First-principles data

amorphous SiO2-TiO2-Al2O3 (22 mol% TiO2 and 4.7 mol% Al2O3, balance SiO2)
functional: r²SCAN+rVV10
remark: a learned potential made the glass
ρ: 2.465 g cm⁻³
elastic modulus: 68.4 GPa
average coordination number of the cations: 4.13
mean nearest-neighbour bond distance: 1.683 Å
formation energy E_f: -3.03 eV per atom

amorphous In95Ga5 oxide
functional: r²SCAN+rVV10
remark: a learned potential made the glass
ρ: 6.728 g cm⁻³
elastic modulus: 103 GPa
average coordination number of the cations: 5.50
mean nearest-neighbour bond distance: 2.147 Å
formation energy E_f: -1.78 eV per atom

B11Co44Fe45 glass
functional: r²SCAN
remark: a learned potential made the glass
ρ: 8.010 g cm⁻³
mean number of nearest neighbours: 12.5
mean nearest-neighbour bond distance: 2.494 Å
formation energy E_f: 0.0374 eV per atom

amorphous Ge11In7S76Te6
functional: r²SCAN+rVV10
remark: a learned potential made the glass
ρ: 2.963 g cm⁻³
elastic modulus: 16.1 GPa
mean number of nearest neighbours: 2.46
mean nearest-neighbour bond distance: 2.282 Å
formation energy E_f: -0.136 eV per atom

amorphous Zr0.21Si0.1Te0.69O2
functional: r²SCAN+rVV10
remark: a learned potential made the glass
ρ: 5.070 g cm⁻³
elastic modulus: 54.6 GPa
average coordination number of the cations: 4.42
mean nearest-neighbour bond distance: 1.971 Å
formation energy E_f: -1.81 eV per atom

amorphous ZrO2-La2O3-HfO2 (21.2 mol% La2O3 and 9.7 mol% HfO2, balance ZrO2)
functional: r²SCAN+rVV10
remark: a learned potential made the glass
ρ: 6.039 g cm⁻³
elastic modulus: 112 GPa
average coordination number of the cations: 6.63
mean nearest-neighbour bond distance: 2.266 Å
formation energy E_f: -3.72 eV per atom

amorphous Si0.76Al0.24OxNy (N/(N+O) = 0.18)
functional: r²SCAN+rVV10
remark: a learned potential made the glass
ρ: 2.562 g cm⁻³
elastic modulus: 107 GPa
average coordination number of the cations: 4.05
mean nearest-neighbour bond distance: 1.686 Å
formation energy E_f: -2.59 eV per atom

amorphous Si57Y38Al5 oxide
functional: r²SCAN+rVV10
remark: a learned potential made the glass
ρ: 3.574 g cm⁻³
elastic modulus: 88.3 GPa
average coordination number of the cations: 4.95
mean nearest-neighbour bond distance: 1.974 Å
formation energy E_f: -3.32 eV per atom

amorphous Al2O3-Nb2O5-TiO2 (29.1 mol% TiO2 and 16.2 mol% Nb2O5, balance Al2O3)
functional: r²SCAN+rVV10
remark: a learned potential made the glass
ρ: 3.793 g cm⁻³
elastic modulus: 132 GPa
average coordination number of the cations: 5.04
mean nearest-neighbour bond distance: 1.875 Å
formation energy E_f: -3.15 eV per atom

amorphous Zn0.57Ga0.27In0.16O1.215
functional: r²SCAN+rVV10
remark: a learned potential made the glass
ρ: 5.765 g cm⁻³
elastic modulus: 100 GPa
average coordination number of the cations: 4.52
mean nearest-neighbour bond distance: 1.991 Å
formation energy E_f: -1.72 eV per atom

amorphous Ga2O3-ZnO-WO3 (29.9 mol% Ga2O3 and 22.1 mol% WO3, balance ZnO)
functional: r²SCAN+rVV10
remark: a learned potential made the glass
ρ: 5.659 g cm⁻³
elastic modulus: 72.5 GPa
average coordination number of the cations: 4.52
mean nearest-neighbour bond distance: 1.908 Å
formation energy E_f: -1.94 eV per atom

amorphous Ta56Ti25Zr19 oxide
functional: r²SCAN+rVV10
remark: a learned potential made the glass
ρ: 6.531 g cm⁻³
elastic modulus: 103 GPa
average coordination number of the cations: 5.84
mean nearest-neighbour bond distance: 1.997 Å
formation energy E_f: -3.19 eV per atom

amorphous La0.64Hf0.16Al0.12Si0.08OxNy (N/(N+O) = 0.45)
functional: r²SCAN+rVV10
remark: a learned potential made the glass
ρ: 6.291 g cm⁻³
elastic modulus: 88.9 GPa
average coordination number of the cations: 5.57
mean nearest-neighbour bond distance: 2.350 Å
formation energy E_f: -2.62 eV per atom

amorphous HfO2-ZrO2-Ta2O5 (42.5 mol% ZrO2 and 14.9 mol% Ta2O5, balance HfO2)
functional: r²SCAN+rVV10
remark: a learned potential made the glass
ρ: 7.630 g cm⁻³
elastic modulus: 125 GPa
average coordination number of the cations: 6.35
mean nearest-neighbour bond distance: 2.091 Å
formation energy E_f: -3.50 eV per atom

amorphous Ge45Se5Te50
functional: r²SCAN+rVV10
remark: a learned potential made the glass
ρ: 5.504 g cm⁻³
elastic modulus: 29.0 GPa
mean number of nearest neighbours: 2.90
mean nearest-neighbour bond distance: 2.701 Å
formation energy E_f: 0.0359 eV per atom

amorphous Ge31Sb37Se32
functional: r²SCAN+rVV10
remark: a learned potential made the glass
ρ: 5.353 g cm⁻³
elastic modulus: 32.3 GPa
mean number of nearest neighbours: 3.06
mean nearest-neighbour bond distance: 2.631 Å
formation energy E_f: -0.00772 eV per atom

amorphous Hf0.31Zr0.31Al0.25Si0.13OxNy (N/(N+O) = 0.28)
functional: r²SCAN+rVV10
remark: a learned potential made the glass
ρ: 6.204 g cm⁻³
elastic modulus: 157 GPa
average coordination number of the cations: 5.47
mean nearest-neighbour bond distance: 2.036 Å
formation energy E_f: -2.88 eV per atom

amorphous Hf49Sc35La16 oxide
functional: r²SCAN+rVV10
remark: a learned potential made the glass
ρ: 7.134 g cm⁻³
elastic modulus: 120 GPa
average coordination number of the cations: 6.30
mean nearest-neighbour bond distance: 2.179 Å
formation energy E_f: -3.77 eV per atom

amorphous SiO2-BaO-P2O5 (31.4 mol% BaO and 4.7 mol% P2O5, balance SiO2)
functional: r²SCAN+rVV10
remark: a learned potential made the glass
ρ: 3.450 g cm⁻³
elastic modulus: 49.0 GPa
average coordination number of the cations: 4.96
mean nearest-neighbour bond distance: 2.120 Å
formation energy E_f: -3.06 eV per atom

amorphous Ge22Ga12Sb12Se54
functional: r²SCAN+rVV10
remark: a learned potential made the glass
ρ: 4.860 g cm⁻³
elastic modulus: 26.9 GPa
mean number of nearest neighbours: 2.94
mean nearest-neighbour bond distance: 2.511 Å
formation energy E_f: -0.273 eV per atom

amorphous Si0.85Mg0.15OxNy (N/(N+O) = 0.19)
functional: r²SCAN+rVV10
remark: a learned potential made the glass
ρ: 2.541 g cm⁻³
elastic modulus: 91.1 GPa
average coordination number of the cations: 4.08
mean nearest-neighbour bond distance: 1.726 Å
formation energy E_f: -2.54 eV per atom

amorphous Ti49Hf28Ta23 oxide
functional: r²SCAN+rVV10
remark: a learned potential made the glass
ρ: 6.498 g cm⁻³
elastic modulus: 123 GPa
average coordination number of the cations: 5.86
mean nearest-neighbour bond distance: 2.001 Å
formation energy E_f: -3.34 eV per atom

amorphous Sb5Se50Te45
functional: r²SCAN+rVV10
remark: a learned potential made the glass
ρ: 5.202 g cm⁻³
elastic modulus: 17.1 GPa
mean number of nearest neighbours: 2.25
mean nearest-neighbour bond distance: 2.631 Å
formation energy E_f: 0.0753 eV per atom

amorphous Ge30Sb25Te45
functional: r²SCAN+rVV10
remark: a learned potential made the glass
ρ: 5.700 g cm⁻³
elastic modulus: 28.4 GPa
mean number of nearest neighbours: 2.96
mean nearest-neighbour bond distance: 2.763 Å
formation energy E_f: 0.0597 eV per atom